DFT results

According to HSE06, Cu on Zn's site in wurtzite ZnO (P63mc) (charge +1, spin 1, about C1 symmetry, nucleus: Zn with 4 O at 1.95 to 2.04 Å, 3.27 Å from the atom with the most spin) (remark: the isotropic part lacks core polarization) has a smallest-magnitude principal value of the ⁶⁷Zn hyperfine tensor of -2.99 MHz, a ⁶⁷Zn HFC tensor eigenvalue of intermediate magnitude of -3.73 MHz and a largest-magnitude principal value of the ⁶⁷Zn hyperfine tensor of -4.84 MHz. According to HSE06, a substitutional Hg impurity at the Ga site in InGaZnO4 (P2/m) (Ga and Zn ordered in rows, charge 0, spin 1/2, about Cs symmetry, nucleus: Zn with 5 O at 1.98 to 2.18 Å, 2.07 Å from the atom with the most spin, mean of 2 alike) (remark: the isotropic part lacks core polarization) has a smallest-magnitude principal value of the ⁶⁷Zn hyperfine tensor of -6.55 MHz, a ⁶⁷Zn HFC tensor eigenvalue of intermediate magnitude of -7.47 MHz and a largest-magnitude principal value of the ⁶⁷Zn hyperfine tensor of -7.61 MHz. At the HSE06 level, a Zn substitutional paired with a Zn substitutional in Si (charge 0, spin 1, about D3d symmetry, nucleus: Zn with 3 Si at 2.38 Å and 1 Zn at 2.80 Å, part of the defect, 2.38 Å from the atom with the most spin, mean of 2 alike) (remark: the ground state is unsure; probably depends on the cell's size; the isotropic part lacks core polarization) shows a smallest-magnitude principal value of the ⁶⁷Zn hyperfine tensor of -12.8 MHz, a ⁶⁷Zn HFC tensor eigenvalue of intermediate magnitude of -12.8 MHz and a largest-magnitude principal value of the ⁶⁷Zn hyperfine tensor of -22.3 MHz.